We ran ωB97M-V/SMD//B3LYP-D4 on the reaction in which aqueous H₂O₂ oxidizes the silicon–silicon bond of the SiF₃-Si(SiH₃)(GeH₃)₂ cluster model for SiGe (3 further explicit waters, etchant at 1 mol/L, multistep oxidation) (remark: this method missed its lab check) and found that its electronic energy of the reactant complex relative to the separated reactants is -30.9 kJ/mol, its electronic energy of the first transition state relative to the separated reactants (Si-O forms and H transfer) is -19.6 kJ/mol, its electronic energy of the intermediate relative to the separated reactants (adduct) is -32.6 kJ/mol, its electronic energy of the second transition state relative to the separated reactants (2 Si-O bonds form, Si-Si breaks, O-O breaks and H transfer) is 3.6 kJ/mol and its electronic energy of the product complex relative to the separated reactants is -561.1 kJ/mol.

We ran HSE06 ΔSCF on r2SCAN+rVV10 geometries on a surface Zr atom (bonded to 6 O, and to O of the adsorbate; 1.3 Å below the adsorbate-free surface's top heavy atom) beside intact adsorbed MeSO3H on surface-hydroxylated m-ZrO₂(-111) (4.5 OH_br/nm²) (coverage 0.75 per nm²) (remark: its lab check passed, but had no case like this; its calibration, in a metal, may not carry over; at best metastable, as a reacted form is lower; a bond of the surface opens; less sure for a transition metal in a compound) and found that its core-level Zr 3d5/2 binding energy (from the vacuum level of the adsorbate-free surface, calibrated to one measured line) is 186.54 eV.

We ran RPBE on diffusion of the interstitial C along the (011) twin boundary in MnP-type NiSi (remark: not checked against measurements) and found that its migration barrier (along [100]) is 1.21 eV, its migration barrier (along [01-1]) is 1.36 eV, its migration barrier in the easiest direction minus the bulk's is 0.31 eV and its migration barrier in the easiest direction minus the bulk's, plus the segregation energy is -0.28 eV.

We ran r2SCAN+rVV10 on the reaction N-SiHCl2* + NH2 → N-SiHCl(NH2)* + Cl (ligand's substitution by a radical; following N-H* + SiHCl3 → N-SiHCl2* + HCl; the grafted Si is bonded to one NH of the surface) on β-Si₃N₄(0001) with 6.0 surface NH₂ and 6.0 surface NH species per square nanometre (1.50 nm² cell) (remark: an electron probably moves on adsorption; the surface has already gained unpaired spins) and found that its zero-point correction to the activation barrier (from the adsorbed state) is -0.08 eV and its zero-point correction to the adsorption energy before reaction is 0.20 eV.